formula	space group	method	remark	result
SiN2	Pa-3	r2SCAN+D4	-	calculated widest DOS gap near the Fermi level EF 5.810 eV; calculated E_LUMO − E_HOMO 5.810 eV
Cl6HgMnRb2	No. 225	LDA	not the ground state; doubtful: it includes the strain energy of another functional's geometry	heat of formation -1.52 eV atom⁻¹